formula  functional  remark  log10 of the high-pressure-limit rate constant in s⁻¹ at 200 °C  log10 of the high-pressure-limit rate constant in s⁻¹ at 300 °C  log10 of the high-pressure-limit rate constant in s⁻¹ at 400 °C
gas-phase reaction SnH3(NiPr2) → SnH3(NHiPr) + propene  transition-state theory on CCSD(T)//PBE0-D3(BJ)  not checked against measurements  -15.1  -10.1  -6.6